Calculations on the band of the bend of OH bonded to Si (mixed with the Si-O stretch of OH bonded to Si; 2 modes per cell) at the reacting site before the step O-SiMe3* + GaMe3 → O-GaMe2* + SiMe4 (earlier: SiMe3(NMe2) binds at O-H and loses NMe2 as HNMe2) on (101) surface of α-cristobalite SiO$_2$ with 4.9 Q³ silanols/nm² (cell area 1.6 nm²) with r2SCAN+rVV10 yield a contribution of the assigned motion to the band of 43 %.